{"formula": "tetragonal Hg4S2SeTe", "sg": "I-42m, #121", "xc": "vdW-DF-C09", "volume [Å³ per atom]": 29}